chalcopyrite AgInTe2(102) surface by r²SCAN -> E_surf 0.31 J/m²
Ca3Fe3SbSi2O14(10-10) surface (space group P321, trigonal) by r2SCAN+U -> adsorption energy of atomic hydrogen on a surface anion -0.94 eV
L12 Ni3Ge(111) surface (space group Pm-3m, cubic) by RPBE (remark: on (111), nearest to Ge and Ni) -> RPBE energy of CO2 fragments coadsorbed on neighboring sites 0.49 eV
Ca-Au-Al compound CaAu3Al7 (space group R-3c, rhombohedral) by r²SCAN -> bulk modulus B_0 101 GPa
LiBaMgAlGeN4 (space group I-4, tetragonal), site: Ba1 by r2SCAN+U, at the ground state's structure -> estimated depth of the Ce³⁺ 5d level below the conduction band edge 0.82 eV
Mn5Ga2N (manganese gallium nitride) (space group Cmmm, orthorhombic) by r²SCAN -> net magnetization 0.45 μ_B/atom
Zn9In14Te6Se24 (space group C2, monoclinic) by HSE06 -> calculated E_g (direct) 1.39 eV, calculated band-gap energy (incl. SOC) 1.14 eV
Co-Ni-Os-Pt compound Co2Ni8OsPt9 (space group I4/m, tetragonal), (132)-oriented surface, slab: large by r²SCAN -> energy of nitrogen adsorption with the regularized-restored SCAN (r²SCAN) functional -0.89 eV, energy of oxygen adsorption with the regularized-restored SCAN (r²SCAN) functional -0.22 eV, r2SCAN adsorption energy of N relative to that of O -0.67 eV